First-principles data

monoclinic RbCdIrBr4Cl2 (space group C2), biaxially strained by +3.6% in the (100) plane by r2SCAN meta-GGA → maximum first-shell Rb–neighbour separation r_max 3.807 Å